{"compound": "coincidence interface of Mo(110) with Ti(0001)", "system": "near-coincidence match 15:14, rotated through 0.4°, Ti layer strained in plane by 1.4% and -0.6%", "method": "r2SCAN+rVV10", "remark": "not checked against measurements; an idealized interface; the partner has distorted", "work of cleaving inside the Mo, leaving its interfacial layer attached [J/m²]": 6.42}
{"compound": "coincidence interface of Mo(110) with bcc Ta(110)", "system": "near-coincidence match 9:8, rotated through 19.5°, Ta layer strained in plane by 1.1% and 1.1%", "method": "GGA-PBEsol", "remark": "not checked against measurements; an idealized interface; a lower structure may exist; an atom of the conductor has entered the other material", "work of cleaving inside the Mo, leaving its interfacial layer attached [J/m²]": 6.23}